Task: estimate the ωB97M-V/SMD//B3LYP-D4 result for the first transition state in the aqueous cleavage of the Ge-Ge bond of GeH2(OH)-GeH3 (a cluster model of germanium) by HF2⁻ with NH4⁺ (3 further explicit waters, etchant at 1 mol/L, its parts already together, direct path with no adduct; at this point: Ge-F forms, Ge-Ge breaks and 2 H transfers).
Answer: Wiberg bond order (WBO) of the germanium–germanium bond to the leaving group 0.06, IAO-derived charge of the germanium center 1.23 e, q_IAO(leaving Ge) -0.40 e and WBI of the forming Ge–F bond 0.59

Task: estimate the ωB97M-V/SMD//B3LYP-D4 result for the first transition state in the aqueous cleavage of the Ge-Ge bond of GeH3-GeH3 (a cluster model of germanium) by water (helped by H3PO4) (3 further explicit waters, etchant at 1 mol/L, direct path with no adduct; at this point: Ge-O forms, Ge-Ge breaks and H transfer).
Answer: Wiberg bond order (WBO) of the germanium–germanium bond to the leaving group 0.20, IAO-derived charge of the germanium center 0.73 e, q_IAO(leaving Ge) -0.33 e and WBI of the forming Ge–O bond 0.59

Q: What does ωB97M-V/SMD//B3LYP-D4 give for the first transition state in the aqueous cleavage of the Ge-Ge bond of GeH(GeH3)(OH)-GeH3 (a cluster model of germanium) by OH⁻ with N(CH3)4⁺ (3 further explicit waters, etchant at 1 mol/L, its parts already together, associative path; at this point: Ge-O forms and H transfer)?
A: The Wiberg bond order (WBO) of the germanium–germanium bond to the leaving group is 0.98, the IAO-derived charge of the germanium center is 0.56 e, the q_IAO(leaving Ge) is 0.27 e and the WBI of the forming Ge–O bond is 0.11.